1. Si dangling bond with two Si and one O back bonds near the Si(001)/Al2O3 interface, 0.6 Å into the Si from interface 2, the lower (001) face of Si against Al2O3, total charge 0, reaction: Si• + HCl → Si-Cl + H: HSE06 (remark: one path at one site in one model; the released atom ends up bonded, not free; an end point may not be fully relaxed; not checked against measurements) energy of the final state relative to the initial state -1.15 eV
2. an As dangling bond (backed by two Ga and one As) near the interface of Al2O3 on As-terminated GaAs(001), 1.6 Å into the GaAs from interface 2, the lower As-terminated (001) face of GaAs against Al2O3, total charge 0, reaction: As-H + H2O → As-OH + H2: HISS (remark: one path at one site in one model; an end point may not be fully relaxed; the path dips below its start; not checked against measurements) energy of the final state relative to the initial state 0.57 eV
3. an O vacancy near the interface of SiO2 on Ge(001), 0.5 Å into the amorphous SiO2 from interface 1, total charge 0, reaction: Si-Ge + H2 → Si-H + H-Ge: HSE06 (remark: one path at one site in one model; an end point may not be fully relaxed; may include a change elsewhere in the stack; the path dips below its start; the reactants have a lower arrangement; not checked against measurements) energy of the final state relative to the initial state -0.70 eV
4. near-interfacial As-centered dangling bond in Al2O3-on-In0.5Ga0.5As(110) (back-bond atoms: 2 Ga, 1 In), 1.1 Å into the In0.5Ga0.5As from interface 2, the lower (110) face of In0.5Ga0.5As against Al2O3, total charge 0, reaction: As-H → bare As + H on a nearby anion: RPBE (remark: one path at one site in one model; an end point may not be fully relaxed; the path dips below its start; not checked against measurements) energy of the final state relative to the initial state 0.33 eV
5. Si_db (back-bonded to two Si and one O) in the vicinity of the interface of HfO2/SiO2 on a Si(001) substrate (model no. 2), 0.5 Å into the Si from interface 1, the upper (001) face of Si against SiO2, total charge -1, reaction: Si-H + H in a bond of the channel → bare Si + H2: HSE06 (remark: one path at one site in one model; the bonds that change differ from those named; an end point may not be fully relaxed; the reactants have a lower arrangement; the products have a lower arrangement; this method missed its lab check) energy of the final state relative to the initial state 0.21 eV
6. regular O atom near the interface of SiO2 on Si0.5Ge0.5(001) strained to Si, 0.3 Å into the Si0.5Ge0.5 from interface 1, total charge +1, reaction: H in a bond of the channel → H on the interface's O: HSE06 (remark: one path at one site in one model; not checked against measurements) energy of the final state relative to the initial state 0.17 eV
7. O vacancy near the interface of SiO2 deposited on the polar faces of GaN, 3.0 Å into the amorphous SiO2 from interface 1, the Ga face, (0001), of GaN against SiO2, total charge 0, reaction: among the atoms of Si-Si + HF, a step that breaks Ga-F, Si-Si and O-H and forms Ga-H, Si-F and Si-F: r2SCAN (remark: one path at one site in one model; not checked against measurements) energy of the final state relative to the initial state -1.20 eV
8. V_O near the GeO2/Ge(001) interface, 0.6 Å into the amorphous GeO2 from interface 1, total charge 0, reaction: among the atoms of Ge-Ge + HCl, a step that breaks Ge-Ge and O-H and forms Ge-Cl, Ge-O, Ge-H and Ge-O: HISS (remark: one path at one site in one model; may include a change elsewhere in the stack; not checked against measurements) energy of the final state relative to the initial state -1.89 eV
9. Si0.75Ge0.25(001)/SiO2 interface with Si0.75Ge0.25 pseudomorphically strained to Si, Si dangling bond (backed by two Si and one Ge, a model of the Pb1 centre) near the interface, 1.0 Å into the Si0.75Ge0.25 from interface 1, total charge 0, reaction: Si-F + H2O → Si-OH + HF: HISS (remark: one path at one site in one model; not checked against measurements) energy of the final state relative to the initial state 0.41 eV
10. normal Al-O bond in the near-interface region of Al2O3 on Ge(001), 0.9 Å into the amorphous Al2O3 from interface 1, the upper (001) face of Ge against Al2O3, total charge 0, reaction: Al-O + H2O → Al-OH + H-O: r2SCAN (remark: one path at one site in one model; an end point may not be fully relaxed; the end is hardly a minimum; the path dips below its start; not checked against measurements) energy of the final state relative to the initial state 0.53 eV
11. O vacancy near the (0001)-oriented 4H-SiC/Al2O3 interface, 0.5 Å into the amorphous Al2O3 from interface 2, the C face, (000-1), of 4H-SiC against Al2O3, total charge +1, reaction: H in the O vacancy → the vacancy + H on a nearby anion: HSE06 (remark: one path at one site in one model; the reactants have a lower arrangement; the products have a lower arrangement; not checked against measurements) energy of the final state relative to the initial state 1.84 eV
12. unsaturated bond on a Si atom bonded to three other Si atoms, close to the interface of HfO2 on Si(001), 0.6 Å into the Si from interface 1, the upper (001) face of Si against HfO2, total charge 0, reaction: Si-H + H′2 → Si-H′ + HH′: RPBE (remark: one path at one site in one model; an end point may not be fully relaxed; the same calculation in HSE06 missed its lab check) energy of the final state relative to the initial state 0.04 eV
13. dangling bond on an N atom bonded to three Ga, near the Al2SiO5–GaN(0001) interface, 1.1 Å into the GaN from interface 2, the N face, (000-1), of GaN against Al2SiO5, total charge +1, reaction: among the atoms of N-H + H on an anion, a step that breaks N-H and O-H and forms N-H and O-H: HISS (remark: one path at one site in one model; the reactants have a lower arrangement; not checked against measurements) energy of the final state relative to the initial state 0.00 eV